First-principles data

B2GP-PLYP-D3(BJ)//ωB97X-D3(BJ) run on the gas-phase dissociation WClBr4 → WClBr3 + Br (remark: not checked against measurements) finished: bond dissociation energy D_0 = 2.28 eV
CCSD(T)//ωB97X-D3(BJ) run on the gas-phase dissociation MoCl2(OEt) → MoCl(OEt) + Cl (remark: not checked against measurements) finished: bond dissociation energy D_0 = 4.21 eV
r2SCAN-D4//ωB97X-D3(BJ) run on loss of O2CH from SiCl3(O2CH) to give SiCl3 in the gas phase (remark: not checked against measurements) finished: bond dissociation energy D_0 = 4.56 eV
r2SCAN-D4//ωB97X-D3(BJ) run on reaction Ta(SH)(g) → Ta(g) + SH(g) (remark: not checked against measurements; a ground state's spin is unsure; an atom's spin-orbit lowering may be too small) finished: bond dissociation energy D_0 = 3.62 eV
CCSD(T)//ωB97X-D3(BJ) run on reaction CHF2CHF(g) → C2HF3(g) + H(g), parent molecule: 1,2,2-trifluoroethyl radical (remark: not checked against measurements) finished: bond dissociation energy D_0 = 1.82 eV
CCSD(T)//ωB97X-D3(BJ) run on the gas-phase dissociation NHF → NF + H (remark: not checked against measurements) finished: bond dissociation energy D_0 = 3.15 eV
PBE0-D3(BJ)//ωB97X-D3(BJ) run on gas-phase dissociation RuCpMe(CO)2 → RuMe(CO)2 + Cp (remark: not checked against measurements) finished: bond dissociation energy D_0 = 4.10 eV
ωB97M-V//ωB97X-D3(BJ) run on reaction InH2Cl(g) → InH2(g) + Cl(g) (remark: not checked against measurements) finished: bond dissociation energy D_0 = 4.22 eV
PBE0-D3(BJ)//ωB97X-D3(BJ) run on gas-phase dissociation SiMe2(OMe)2 → SiMe2(OMe) + OCH3 (remark: not checked against measurements) finished: bond dissociation energy D_0 = 4.88 eV
ωB97M-V//ωB97X-D3(BJ) run on gas-phase dissociation TiCl2(OtBu) → TiCl(OtBu) + Cl (remark: not checked against measurements) finished: bond dissociation energy D_0 = 4.72 eV
ωB97M-V//ωB97X-D3(BJ) run on the gas-phase dissociation CF3CH2OCF2CHF2 → CF3CH2OCF2 + CHF2, parent molecule: 1,1,2,2-tetrafluoroethyl 2,2,2-trifluoroethyl ether (remark: not checked against measurements) finished: bond dissociation energy D_0 = 4.07 eV
PBE0-D3(BJ)//ωB97X-D3(BJ) run on gas-phase dissociation TaMe2 → TaMe + CH3 (remark: not checked against measurements) finished: bond dissociation energy D_0 = 3.14 eV
CCSD(T)//ωB97X-D3(BJ) run on gas-phase dissociation SH(NEtMe) → S(NEtMe) + H (remark: not checked against measurements) finished: bond dissociation energy D_0 = 2.94 eV
PBE0-D3(BJ)//ωB97X-D3(BJ) run on the gas-phase dissociation GeF4(NCMe) → GeF3(NCMe) + F, NCMe: acetonitrile (remark: not checked against measurements) finished: bond dissociation energy D_0 = 5.06 eV
ωB97M-V//ωB97X-D3(BJ) run on gas-phase dissociation ReMe4 → ReMe3 + CH3 (remark: not checked against measurements) finished: bond dissociation energy D_0 = 2.71 eV
r2SCAN-D4//ωB97X-D3(BJ) run on gas-phase dissociation CoCp(CO)(PH3) → Co(CO)(PH3) + Cp (remark: not checked against measurements) finished: bond dissociation energy D_0 = 3.63 eV